{"formula": "NbAlC₂", "sg": "P3m1", "xc": "PBE", "remark": "doubtful", "Drude plasma energy ħω_p averaged over directions [eV]": 2.304, "ρλ along the c-axis [10⁻¹⁶ Ω m²]": 49.45}
{"formula": "AgCuIn2", "sg": "Pmm2", "xc": "PBEsol", "remark": "doubtful", "Drude plasma energy ħω_p averaged over directions [eV]": 7.257}
{"formula": "TiAu4", "sg": "I4/m", "xc": "PBE", "Drude plasma energy ħω_p averaged over directions [eV]": 2.543, "free-carrier plasma energy in the ab plane [eV]": 2.347, "intraband plasma energy for polarisation parallel to the c axis [eV]": 2.895, "direction-averaged resistivity scaling figure of merit (ρ0λ) [10⁻¹⁶ Ω m²]": 26.59, "ρ0λ within the basal plane [10⁻¹⁶ Ω m²]": 30.96, "ρλ along the c-axis [10⁻¹⁶ Ω m²]": 20.73}
{"formula": "CaAl₂Si₂", "sg": "P3̄m1", "case": "using the SrAl₂Si₂ cell parameters", "xc": "PBEsol", "remark": "doubtful", "Drude plasma energy ħω_p averaged over directions [eV]": 1.707, "intraband plasma energy for polarisation parallel to the c axis [eV]": 1.001}
{"formula": "B2 MgRh", "xc": "PBE", "Drude plasma energy ħω_p averaged over directions [eV]": 6.766, "direction-averaged resistivity scaling figure of merit (ρ0λ) [10⁻¹⁶ Ω m²]": 7.948}
{"formula": "B2 RhAl", "xc": "PBE", "Drude plasma energy ħω_p averaged over directions [eV]": 4.843, "direction-averaged resistivity scaling figure of merit (ρ0λ) [10⁻¹⁶ Ω m²]": 17.12}
{"formula": "RhAl3", "sg": "Pm-3m", "xc": "PBE", "Drude plasma energy ħω_p averaged over directions [eV]": 5.615, "direction-averaged resistivity scaling figure of merit (ρ0λ) [10⁻¹⁶ Ω m²]": 12.46, "Hill-averaged Poisson ratio": 0.351, "speed of sound (longitudinal, polycrystalline) [km s⁻¹]": 6.142, "transverse acoustic velocity vT in polycrystalline form [km s⁻¹]": 2.942, "θD from the mean sound velocity [K]": 403.5}
{"formula": "SiNi₃", "sg": "Pm3̄m", "xc": "PBEsol", "Drude plasma energy ħω_p averaged over directions [eV]": 1.833, "direction-averaged resistivity scaling figure of merit (ρ0λ) [10⁻¹⁶ Ω m²]": 24.53}
{"formula": "PdNiGe", "sg": "P4/nmm", "xc": "PBE", "Drude plasma energy ħω_p averaged over directions [eV]": 3.211, "free-carrier plasma energy in the ab plane [eV]": 3.275, "intraband plasma energy for polarisation parallel to the c axis [eV]": 3.080, "direction-averaged resistivity scaling figure of merit (ρ0λ) [10⁻¹⁶ Ω m²]": 28.44, "ρ0λ within the basal plane [10⁻¹⁶ Ω m²]": 26.54, "ρλ along the c-axis [10⁻¹⁶ Ω m²]": 33.17}
{"formula": "B2 ScPt", "sg": "Pm3̄m", "xc": "PBEsol", "Drude plasma energy ħω_p averaged over directions [eV]": 7.301, "direction-averaged resistivity scaling figure of merit (ρ0λ) [10⁻¹⁶ Ω m²]": 7.195}
{"formula": "MgPd", "sg": "Pm-3m", "case": "on the lattice of MgAu", "xc": "PBE", "Drude plasma energy ħω_p averaged over directions [eV]": 7.387, "direction-averaged resistivity scaling figure of merit (ρ0λ) [10⁻¹⁶ Ω m²]": 8.567}
{"formula": "fcc Ca", "case": "at p = 4 GPa", "xc": "PBE", "remark": "doubtful", "Drude plasma energy ħω_p averaged over directions [eV]": 3.010, "direction-averaged resistivity scaling figure of merit (ρ0λ) [10⁻¹⁶ Ω m²]": 14.24}